{"compound": "Ba2AgWO6", "space_group": "I4/m, tetragonal", "method": "r²SCAN+U", "shear modulus [GPa]": 42, "E [GPa]": 112}
{"compound": "YbSc4O6", "space_group": "Cmcm", "method": "PBEsol", "formation energy [eV per atom]": -3.31}
{"compound": "Ti2CdN", "space_group": "C2/m, monoclinic", "system": "(001)-oriented surface, slab: large", "method": "RPBE", "DFT (RPBE) adsorption energy for O* [eV]": 1.30}
{"compound": "KNaBa7Al12O24Te", "space_group": "R3m, rhombohedral", "method": "r²SCAN", "bulk modulus [GPa]": 72}
{"compound": "Cu16CdGa15Se16S15At", "space_group": "P1, triclinic", "method": "PBEsol", "bulk modulus [GPa]": 75}
{"compound": "SrAlSbO", "space_group": "P6_3mc, hexagonal", "method": "r²SCAN+rVV10", "effective hole mass mh* along the direction of largest mass [m₀]": 5.21, "VB1–VB2 splitting at the VBM [eV]": 0.00, "minimum splitting between the top two valence bands near the VBM [eV]": 0.00, "energy separation between the VBM and the opposite-spin valence band edge [eV]": 0.00}
{"compound": "K4TlVMo2O12", "space_group": "P-1, triclinic", "method": "r²SCAN", "volume per atom [Å3/atom]": 17.7}
{"compound": "Ru2TiAl", "space_group": "P4/mmm, tetragonal", "method": "r²SCAN", "density ρ [g/cc]": 8.30, "energy relative to competing phases [meV/atom]": 9, "density of states at the Fermi energy [per eV per atom]": 0.62}
{"compound": "Mn5CoN2", "space_group": "Cmmm, orthorhombic", "system": "(010)-oriented surface", "method": "r²SCAN", "surface formation energy [J m⁻²]": 0.81}
{"compound": "NaLa2Zr2Ta3S10", "space_group": "Amm2, orthorhombic", "method": "r²SCAN", "density ρ [g/cc]": 6.03, "cohesive energy per atom [eV per atom]": 5.81, "density of states at the Fermi energy [per eV per atom]": 0.017}
{"compound": "Co3Ni", "space_group": "P6_3/mmc, hexagonal", "system": "(0001)-oriented surface", "method": "r²SCAN", "WF [eV]": 4.93}
{"compound": "Sc7IrBr12", "space_group": "R-3", "method": "r²SCAN+rVV10", "volume per atom [Å3/atom]": 26.8}